First-principles data

According to SevenNet-l3i5 (machine-learned potential), MgInSnP (P4mm, #99) (remark: without LO-TO splitting) has a highest zone-center phonon frequency of 280 cm-1. At the optPBE-vdW level, zircon-type LuCrO4 (ferromagnetic order) shows a density of states within about 0.4 eV of the Fermi level of 0.406 states/eV per atom, a spin polarisation near the Fermi level of 94.75 % and a largest spin moment on one atom of 0.914 μB. According to PET-OMat-S (machine-learned potential), RhPt3 (P4/nmm) has a formation energy of -0.02 eV/atom. According to HSE06, Zr2TiSe3Te3 (P3m1, #156) (remark: doubtful: it includes the strain energy of another functional's geometry) has a formation energy of -1.23 eV/atom.